An O atom (in F4HO2W; bonded to H and O; donating an H bond to O) of the adsorbed product of the step O-WF5* + H2O2 → O-WF4(OOH)* + HF (earlier: WF6 binds at O-H and loses F as HF) on SiO$_2$(101) (α-cristobalite, single SiOH: 4.9 nm⁻²) (adsorbate coverage of 0.61 per nm²) was studied in r2SCAN on r2SCAN+rVV10 geometries (remark: the product may have lower forms), where its ground-state Bader charge of O equals -0.49 e.

Hf$_\text{Al}$-O$_\text{i}$ in α-alumina (space group R$\bar{3}$c, no. 167) (q = +1) was studied in DFT (r2SCAN), where its QTAIM charge of a single O atom 1.1 Å away from the defect centre equals -0.76 e, its QTAIM charge of a single O atom 1.7 Å away from the defect centre equals -1.52 e, its QTAIM charge of a single O atom 1.9 Å away from the defect centre equals -1.56 e, its QTAIM charge of a single O atom 2.0 Å away from the defect centre equals -1.54 e, its QTAIM charge of a single O atom 2.2 Å away from the defect centre equals -0.94 e and its QTAIM charge of a single Al atom 2.3 Å away from the defect centre equals 2.50 e.

Co$_\text{i}$ in baddeleyite-type hafnium oxide (charge -1, atom: O with 4 Hf at 2.09 to 2.35 Å, 2.9 Å from the defect) was studied in DFT (r2SCAN), where its ground-state Bader charge of O equals -1.35 e and its shift in the QTAIM atomic charge of O from its value in the defect-free crystal equals 0.00 e.

A surface O atom (bonded to 2 In, and to Hf of the adsorbate; 0.8 Å below the adsorbate-free surface's top heavy atom) beside reacted HfCl4 (split into Cl3Hf (on In and O) and Cl (on In)) on bixbyite-phase In$_2$O$_3$(111) after hydroxylation, with 3.4 OH/nm² in bridging positions (adsorbate coverage of 0.56 per nm²) was studied in r2SCAN on r2SCAN+rVV10 geometries (remark: other products may be lower), where its ground-state Bader charge of O equals -1.29 e and its Bader charge on core-ionised O, counting the hole's positive charge equals -0.81 e.

Within r2SCAN on r2SCAN+rVV10 geometries, an O atom (in C2H6AlO; bonded to H and Al, and to La of the surface; accepting 2 H bonds from O) of the adsorbed product of the step O-AlEt2* + H2O → O-AlEt(OH)* + C2H6 (earlier: AlEt3 monomer binds at O-H and loses Et as C2H6) on hydroxylated h-La$_2$O$_3$(0001) with 10.0 OH nm⁻² (adsorbate coverage of 0.83 per nm²) (remark: one of several forms of this termination; the surface is metastable, as it has a lower form; the product may have lower forms) is found to have a ground-state Bader charge of O of -1.44 e.

Within DFT (r2SCAN), Al on Hf's site next to Y on Hf's site in HfZrO4 (space group Pc) (polar orthorhombic phase, Hf and Zr in alternate (001) planes, charge -2) is found to have a QTAIM charge of a single O atom 3.2 Å away from the defect centre of -1.34 e, a mean QTAIM charge q(O) of 2 atoms 3.4 Å from the centre of the defect of -1.33 e, a Bader charge on a single O atom at 3.5 Å from the defect centre, the lower of 2 distinct values there of -1.43 e, a partial charge q from Bader analysis of one O atom 3.5 Å away from the defect center, the higher in signed value of 2 types there of -1.27 e, a QTAIM charge of a single O atom 3.9 Å away from the defect centre of -1.33 e and a QTAIM charge of a single Hf atom 4.2 Å away from the defect centre of 2.64 e.

A surface O atom (bonded to H, and to C of the adsorbate; 1.3 Å above the adsorbate-free surface's top heavy atom) beside reacted CF2 (split into CHFO (with OH from the slab, on Zr) and F (on Zr)) on surface-hydroxylated m-ZrO$_2$($\bar{1}$11) (4.5 OH_br/nm²) (adsorbate coverage of 0.75 per nm²) was studied in r2SCAN on r2SCAN+rVV10 geometries (remark: other products may be lower), where its ground-state Bader charge of O equals -1.23 e.